Computed values

PtFeCl$_6$ [C2/c] by r²SCAN+U+rVV10 => Fe-projected spin moment magnitude from a calculation with spin-orbit coupling 3.61 μ_B